Computed values

crystal & space group & functional & theoretical minimum vertical band gap [eV] \\
\hline
ordered Mg$_{0.25}$Zn$_{0.75}$S$_{0.5}$Te$_{0.25}$Se$_{0.25}$ & Pm, no. 6 & DFT-HSE06 & 2.133 \\